First-principles data

* 3C-SiC (F-43m), interstitial Ti, charge +4, no free-carrier scattering, 1e20 defects/cm³: r2SCAN + T-matrix and Boltzmann transport (remark: this method missed its lab check on dopants that give free carriers; the defect's scattering is probably a little low; may not be converged in the phonon mesh) κ_lat at 300 K with defect-induced IFC changes alone (defect mass set to zero) 268 W/m·K